Computed values

Crystal & Symmetry & Functional & Mean atomic volume [Å³/atom] \\
\hline
Ba2CoSi & R3m & r2SCAN+rVV10 & 32.6 \\
Ge2 Ir1 Ni2 Pd1 & P4mm & r2SCAN+rVV10 & 13.1 \\